Calculated properties

| Compound | Space group | System | Method | Remark | Result |
|---|---|---|---|---|---|
| HfZrO4 | Pc | S on O's site, on the O site with 2 Hf + 1 Zr neighbours at a mean 2.11 Å, net spin 1 μB at charge +3 and 0 μB at charge +2, in a metastable form at charge +2 | DFT-r2SCAN | one charge is never the lowest (negative U); the host also self-traps holes; from an extrapolated curve; such barriers missed their lab check, and real ones can be far lower | classical h⁺ capture barrier (CCD curve crossing, q_initial = +2) 0.23 eV; ΔE_b for h⁺ capture (Marcus), initial charge state +2 0.26 eV |
| gaseous c-C4H2F6 | - | name: 1,1,2,2,3,3-hexafluorocyclobutane | binary-encounter-Bethe (BEB) theory on G0W0 levels//ωB97X-D3(BJ) | not checked against measurements | total electron impact ionisation cross-section at 15 eV 0.218 Å²; total electron impact ionisation cross-section at 20 eV 1.72 Å²; total electron impact ionisation cross-section at 30 eV 5.84 Å²; total electron impact ionisation cross-section at 50 eV 10.6 Å²; total electron impact ionisation cross-section at 70 eV 12.7 Å²; total electron impact ionisation cross-section at 100 eV 13.6 Å² |